1. Cs2KIF8 (I-4m2): r2SCAN shifted to the HSE06 gap onset of direct absorption at 1 per μm 5.57 eV, calculated onset above band gap 0.02 eV, onset of direct absorption at 10 per μm 5.57 eV, direct absorption at 589 nm 0.00 per μm, efficiency of an ideal solar cell 0.5 μm thick by direct absorption 0.0 %
2. C18H16N4O2S (P1): r2SCAN+rVV10 shifted to the HSE06 gap onset of direct absorption at 1 per μm 4.03 eV, calculated onset above band gap 0.05 eV, onset of direct absorption at 10 per μm 4.06 eV, direct absorption at 589 nm 0.00 per μm, efficiency of an ideal solar cell 0.5 μm thick by direct absorption 0.0 %